Simulation summary

When the reaction Ru(acac)3 → Ru(acac)2* + acac* (Ru(acac)3 = tris(acetylacetonato)ruthenium) on clean W(110) (1.48 nm² supercell) is calculated with r2SCAN+rVV10 (remark: this method missed its lab check on barriers; a higher saddle may lie on the way; a lower path may exist; a structure isn't fully relaxed; crowded by its periodic images; the adsorbed molecule has a nearly broken bond), the transition-state energy relative to the adsorbed state is 1.67 eV.
We ran transition-state theory on rev-vdW-DF2//r2SCAN+rVV10 on tetrakis(dimethylamido)hafnium adsorbed on a full inhibitor layer of benzenethiol (bound by PhSH → C6H5S* + ½ H2; 1.9 per nm²) on clean Ru(0001) (lateral cell area 1.57 nm², under 10 Pa of gas) (remark: not checked against measurements; with estimated vibrations) and found that its log10 of the equilibrium site occupancy (fraction of sites) by the intact molecule at 250 °C, neglecting reactions is -9.1.
We ran transition-state theory on rev-vdW-DF2//r2SCAN+rVV10 on the reaction C2H3O2* → C2H3O* + O* at a full inhibitor layer of acetic acid (bound by AcOH → C2H3O2* + ½ H2; 5.6 per nm²) on bare TiN(100) (1.78 nm² cell) (remark: r2SCAN+rVV10 missed its lab check on layers' densities and losses; faster ways of decomposing weren't searched; the product can fall back, so it assumes a further step that takes 1 s; the products may lie far above their lowest places; with estimated vibrations) and found that its log10 of the net rate per site in s⁻¹ at 150 °C, ignoring competing reactions is -23.8, its log10 of the net rate per site in s⁻¹ at 250 °C, ignoring competing reactions is -19.3, its log10 of the net rate per site in s⁻¹ at 350 °C, ignoring competing reactions is -16.2 and its log10 of the net rate per site in s⁻¹ at 450 °C, ignoring competing reactions is -14.0.
We ran transition-state theory on rev-vdW-DF2//r2SCAN+rVV10 on the reaction HfCp(NMe2)3 → Hf(NMe2)3* + C5H5* (HfCp(NMe2)3 = (cyclopentadienyl)tris(dimethylamido)hafnium) on bare Ir(111) (1.02 nm² cell, gas at 10 Pa) (remark: this method missed its lab check on sticking probabilities; crowded by its periodic images; the adsorbed molecule has a nearly broken bond; the product can fall back, so it assumes a further step that takes 1 s; with estimated vibrations) and found that its log10 of the net rate per site in s⁻¹ at 150 °C, ignoring competing reactions is -7.0, its log10 of the net rate per site in s⁻¹ at 250 °C, ignoring competing reactions is -3.9, its log10 of the net rate per site in s⁻¹ at 350 °C, ignoring competing reactions is -3.5 and its log10 of the net rate per site in s⁻¹ at 450 °C, ignoring competing reactions is -3.2.
When the reaction AlMe2(OiPr) → AlMe(OiPr)* + Me* (AlMe2(OiPr) = isopropoxodimethylaluminium) at a full inhibitor layer of acetylacetone (enol) (bound by Hacac → C5H7O2* + ½ H2; 2.7 per nm²) on bare Cu(111) (1.48 nm² cell, gas at 10 Pa) is calculated with transition-state theory on optB88-vdW//r2SCAN+rVV10 (remark: not checked against measurements; from a constrained structure, not a true saddle; the inhibitors move aside, over an unknown barrier; the top may be a constrained point on the way into the layer; with estimated vibrations), the decadic logarithm of the rate coefficient in s⁻¹ for reaction out of the adsorbed state at 250 °C is 0.0.
When the reaction Co(CO)3(NO) → Co(CO)2(NO)* + CO at a full inhibitor layer of (dimethylamino)trimethylsilane (bound by SiMe3(NMe2) + H* → SiC3H9* + C2H7N; 2.8 per nm²), less one molecule per cell, on a-SiO2 slab with 4.1 surface OH per nm² (lateral cell area 1.45 nm², under 10 Pa of gas) is calculated with transition-state theory on HSE06-D3(BJ)//r2SCAN+rVV10 (remark: not checked against measurements; from a constrained structure, not a true saddle; its electronic state is in doubt; one patch of a glass that a learned potential made; the slab has a lower form; with estimated vibrations), the Arrhenius activation energy of the reaction from the adsorbed state at 250 °C is 1.31 eV, the decadic logarithm of the rate coefficient in s⁻¹ for reaction out of the adsorbed state at 250 °C is 0.9, the log10 kr (reverse reaction, kr in s⁻¹) at 250 °C is 10.5 and the log10 of the reaction probability per impingement at T = 250 °C is -11.6.
We ran HSE06-D3(BJ)//r2SCAN+rVV10 on the reaction N-H* + HfCp(NMe2)3 → N-Hf(C5H5)(NMe2)2* + HNMe2 (HfCp(NMe2)3 = (cyclopentadienyl)tris(dimethylamido)hafnium) on Si(100)-2×1 fully covered by H–Si–Si–NH2 dimers with the same orientation along the row (1.18 nm² supercell) (remark: not checked against measurements) and found that its energy of the adsorbed products relative to the separated reactants is -0.88 eV, its energy of the separated products relative to the separated reactants is -0.81 eV and its E_des of the gaseous product is 0.07 eV.
We ran transition-state theory on HSE06-D3(BJ)//r2SCAN+rVV10 on the reaction HfCl4 → HfCl4* (between the inhibitors) at a full inhibitor layer of pinacolborane (bound by HBpin + H* → BC6H12O2* + H2; 3.3 per nm²), less one molecule per cell, on a-HfO2 slab with 6.7 surface OH per nm² (lateral cell area 1.19 nm², under 10 Pa of gas) (remark: not checked against measurements; from a constrained structure, not a true saddle; one patch of a glass that a learned potential made; the product can fall back, so it assumes a further step that takes 1 s; the top may be a constrained point on the way into the layer; with estimated vibrations) and found that its log10 of the net rate per site in s⁻¹ at 150 °C, ignoring competing reactions is 4.2, its log10 of the net rate per site in s⁻¹ at 250 °C, ignoring competing reactions is 4.1 and its log10 of the net rate per site in s⁻¹ at 350 °C, ignoring competing reactions is 2.7.
When methoxo(methyl)bis(methylcyclopentadienyl)hafnium adsorbed on amorphous Al2O3 with a surface F density of 7.2 nm⁻² (2.22 nm² supercell) is calculated with transition-state theory on optB88-vdW//r2SCAN+rVV10 (remark: not checked against measurements; one patch of a glass that a learned potential made; the slab has a lower form), the Arrhenius activation energy of molecular desorption at 250 °C is 2.19 eV, the 150 °C rate constant for desorption as the intact molecule, as log10(k/s⁻¹) is -5.5, the 250 °C rate constant for desorption as the intact molecule, as log10(k/s⁻¹) is -0.5, the 350 °C rate constant for desorption as the intact molecule, as log10(k/s⁻¹) is 2.9 and the 450 °C rate constant for desorption as the intact molecule, as log10(k/s⁻¹) is 5.3.
When the reaction Ru(EtCp)* + H2 → RuH* + EtCpH on hydroxylated monoclinic ZrO2(-111), with 4.5 bridging OH per nm², carrying the product of O-H* + Ru(EtCp)(dmpd) → O-Ru(EtCp)* + Hdmpd (1.33 nm² cell) is calculated with rev-vdW-DF2//r2SCAN+rVV10 (remark: not checked against measurements; a barrierless path may exist; from a constrained structure, not a true saddle), the ETS relative to the separated reactants is 0.21 eV.
We ran transition-state theory on HSE06-D3(BJ)//r2SCAN+rVV10 on the reaction Ru(dmpd)* + H2 → RuH(dmpd)* + H* (with that H on an atom that held the fragment) on amorphous MoO3 with 4.1 OH per nm² (a model of molybdenum's native oxide), carrying the product of O-H* + Ru(dmpd)2 → O-Ru(dmpd)* + Hdmpd (1.46 nm² cell, gas at 10 Pa) (remark: not checked against measurements; from a constrained structure, not a true saddle; one patch of a glass that a learned potential made; the precursor's own reaction is doubtful; the product can fall back, so it assumes a further step that takes 1 s; with estimated vibrations) and found that its log10 of the net rate per site in s⁻¹ at 150 °C, ignoring competing reactions is -7.6, its log10 of the net rate per site in s⁻¹ at 250 °C, ignoring competing reactions is -5.6, its log10 of the net rate per site in s⁻¹ at 350 °C, ignoring competing reactions is -4.5 and its log10 of the net rate per site in s⁻¹ at 450 °C, ignoring competing reactions is -5.2.
When the reaction N-H* + Ru(EtCp)2 → N-Ru(EtCp)* + EtCpH (Ru(EtCp)2 = bis(ethylcyclopentadienyl)ruthenium) at a full inhibitor layer of pinacolborane (bound by HBpin + H* → BC6H12O2* + H2; 1.7 per nm²), less one molecule per cell, on amorphous Si3N4 with 4.3 NH2 and 4.3 NH per 100 Å² of surface (1.16 nm² supercell) is calculated with rev-vdW-DF2//r2SCAN+rVV10 (remark: not checked against measurements; its edge-sharing tetrahedra may be unusually reactive; one patch of a glass that a learned potential made; the slab has a lower form), the ETS relative to the separated reactants is 1.31 eV, the transition-state energy relative to the adsorbed state is 2.35 eV, the change in transition-state energy due to the inhibitor (inhibited − uninhibited, most favorable site on each) is -0.32 eV, the energy of the adsorbed products relative to the separated reactants is 0.98 eV and the energy of the separated products relative to the separated reactants is 2.02 eV.
We ran transition-state theory on r2SCAN+rVV10 on H2 adsorbed on amorphous Ta2O5 (4.7 OH per nm²) after chemisorption of (ethylcyclopentadienyl)(pyrrolyl)ruthenium as O-Ru(EtCp)* at O-H* sites with release of pyrrole (1.27 nm² supercell) (remark: not checked against measurements; one patch of a glass that a learned potential made; the slab has a lower form) and found that its Arrhenius activation energy of molecular desorption at 250 °C is 0.30 eV, its log10 of the pre-exponential for desorption of the adsorbed molecule without reaction, in s⁻¹, at 250 °C is 15.4, its 150 °C rate constant for desorption as the intact molecule, as log10(k/s⁻¹) is 11.7, its 250 °C rate constant for desorption as the intact molecule, as log10(k/s⁻¹) is 12.4 and its 350 °C rate constant for desorption as the intact molecule, as log10(k/s⁻¹) is 12.9.
We ran rev-vdW-DF2//r2SCAN+rVV10 on the reaction MoOCl4 → MoCl4* + O* on clean Rh(111) (0.99 nm² supercell) (remark: r2SCAN+rVV10 missed its lab check on barriers; a lower path may exist; its electronic state is in doubt; r2SCAN+rVV10's magnetism here may be an artefact) and found that its ETS relative to the separated reactants is -2.38 eV.
We ran transition-state theory on r2SCAN+rVV10 on the reaction Ru(tmm)(CO)3 → Ru(tmm)(CO)2* + CO* (Ru(tmm)(CO)3 = tricarbonyl(trimethylenemethane)ruthenium) at a full inhibitor layer of butanethiol (bound by BuSH → C4H9S* + H*; 2.5 per nm²), less one molecule per cell, on TiC (100), bare (lateral cell area 1.21 nm², under 10 Pa of gas) (remark: not checked against measurements; the product can fall back, so it assumes a further step that takes 1 s; with estimated vibrations) and found that its log10 of the net rate per site in s⁻¹ at 150 °C, ignoring competing reactions is -12.1, its log10 of the net rate per site in s⁻¹ at 250 °C, ignoring competing reactions is -10.4 and its log10 of the net rate per site in s⁻¹ at 350 °C, ignoring competing reactions is -11.0.
When the reaction Ru(CO)3(tmm·H)* + H2 → RuH(CO)3(tmm·H)* + H* (with that H on an atom that held the fragment) on disordered RuO2 layer on Ru(0001), with 3.8 OH per nm² (a model of ruthenium's native oxide), carrying the product of O-H* + Ru(tmm)(CO)3 → O-Ru(CO)3(tmm·H)* (1.57 nm² cell) is calculated with r2SCAN+rVV10 (remark: one patch of a glass that a learned potential made; the reference surface relaxed to a lower form), the length of the new H-O bond in the product is 0.97 Å and the length of the new Ru-H bond in the product is 1.64 Å.
We ran transition-state theory on rev-vdW-DF2//r2SCAN+rVV10 on tricarbonyl(cycloheptatriene)molybdenum adsorbed on bare cubic TaN(100), distorted (1.54 nm² cell) (remark: not checked against measurements; a structure isn't fully relaxed; its electronic state is in doubt; the adsorbed molecule has a nearly broken bond; the ideal slab's distortion is peculiar to this cell) and found that its Arrhenius activation energy of molecular desorption at 250 °C is 3.24 eV, its 150 °C rate constant for desorption as the intact molecule, as log10(k/s⁻¹) is -17.6, its 250 °C rate constant for desorption as the intact molecule, as log10(k/s⁻¹) is -10.2, its 350 °C rate constant for desorption as the intact molecule, as log10(k/s⁻¹) is -5.2 and its 450 °C rate constant for desorption as the intact molecule, as log10(k/s⁻¹) is -1.6.
When the reaction C5H7O2* + H2O → Hacac + OH* at a full inhibitor layer of acetylacetone (enol) (bound by Hacac → C5H7O2* + ½ H2; 2.7 per nm²) on clean Co(0001) (1.47 nm² supercell) is calculated with rev-vdW-DF2//r2SCAN+rVV10 (remark: r2SCAN+rVV10 missed its lab check on layers' densities and losses; a higher saddle may lie on the way), the transition-state energy relative to the adsorbed state is 0.76 eV and the ETS relative to the separated reactants is 0.46 eV.
We ran transition-state theory on rev-vdW-DF2//r2SCAN+rVV10 on tetrakis(dimethylamido)hafnium adsorbed on a full inhibitor layer of butylphosphonic acid (bound by BuPO3H2 + OH* → PC4H10O3* + H2O; 1.4 per nm²) on amorphous WO3 with 4.1 OH/nm² (model of the native oxide on W) (lateral cell area 1.46 nm², under 10 Pa of gas) (remark: not checked against measurements; one patch of a glass that a learned potential made; with estimated vibrations) and found that its log10 of the equilibrium site occupancy (fraction of sites) by the intact molecule at 250 °C, neglecting reactions is -9.1.
We ran transition-state theory on HSE06-D3(BJ)//r2SCAN+rVV10 on the reaction Ru(tmm)(CO)3 → C7H5O3Ru* + H* (by C-H scission, and then H2O leaves to the gas; Ru(tmm)(CO)3 = tricarbonyl(trimethylenemethane)ruthenium) at a full inhibitor layer of (dimethylamino)trimethylsilane (bound by SiMe3(NMe2) + H* → SiC3H9* + C2H7N; 2.8 per nm²) on wz-CoO(0001) with 5.7 bridging OH nm⁻², as a model of the native oxide on cobalt (lateral cell area 1.40 nm², under 10 Pa of gas) (remark: not checked against measurements; an unconfirmed saddle; with estimated vibrations) and found that its log10 of the net rate per site in s⁻¹ at 150 °C, ignoring competing reactions is -38.7, its log10 of the net rate per site in s⁻¹ at 250 °C, ignoring competing reactions is -30.8 and its log10 of the net rate per site in s⁻¹ at 350 °C, ignoring competing reactions is -25.3.
When the reaction MoO2Cl2 → MoOCl2* + O* at a full inhibitor layer of aniline (bound by aniline → C6H6N* + ½ H2; 3.9 per nm²) on Mo(110) with a (2×1) overlayer of 0.5 ML O in threefold hollow sites (1.82 nm² supercell) is calculated with optB88-vdW//r2SCAN+rVV10 (remark: not checked against measurements; the top may be a constrained point on the way into the layer), the ETS relative to the separated reactants is 0.49 eV and the change in transition-state energy due to the inhibitor (inhibited − uninhibited, most favorable site on each) is 2.37 eV.
We ran transition-state theory on optB88-vdW//r2SCAN+rVV10 on the reaction Ru(PhEt)(Et-chd) → Ru(PhEt)* + Et-chd (Ru(PhEt)(Et-chd) = (1-ethyl-1,4-cyclohexadiene)(ethylbenzene)ruthenium) on a-InGaZnO4 slab with 6.9 surface OH per nm² (lateral cell area 1.16 nm², under 10 Pa of gas) (remark: r2SCAN+rVV10 missed its lab check on sticking probabilities; a lower path may exist; crowded by its periodic images; one patch of a glass that a learned potential made; the saddle may be that of another motion; the slab has a lower form; with estimated vibrations) and found that its log10 of the net rate per site in s⁻¹ at 150 °C, ignoring competing reactions is -4.8, its log10 of the net rate per site in s⁻¹ at 250 °C, ignoring competing reactions is -3.4, its log10 of the net rate per site in s⁻¹ at 350 °C, ignoring competing reactions is -3.0 and its log10 of the net rate per site in s⁻¹ at 450 °C, ignoring competing reactions is -2.7.
We ran transition-state theory on optB88-vdW//r2SCAN+rVV10 on HfCl4 adsorbed on a full inhibitor layer of aniline (bound by aniline → aniline*; 1.8 per nm²) on clean Pt(111) (1.67 nm² supercell) (remark: not checked against measurements; it binds more strongly between the inhibitors; rates may be too high at low temperature; with estimated vibrations) and found that its 150 °C rate constant for desorption as the intact molecule, as log10(k/s⁻¹) is 2.5, its 250 °C rate constant for desorption as the intact molecule, as log10(k/s⁻¹) is 5.3 and its 350 °C rate constant for desorption as the intact molecule, as log10(k/s⁻¹) is 7.2.